compound & symmetry & case & method & remark & isotropic ¹¹⁹Sn hyperfine coupling a [MHz] & axial ¹¹⁹Sn hyperfine coupling b (A∥ = a + 2b) [MHz] \\
\hline
rutile SnO2 & P42/mnm & Ni on Sn's site, charge +1, spin 1/2, about C2v symmetry, nucleus: Sn with 6 O at 2.02 to 2.30 Å, 2.3 Å from the atom with the most spin, mean of 2 alike & DD-PBE0 on HSE06 geometries & the isotropic part lacks core polarization & 71.8 & 4.83 \\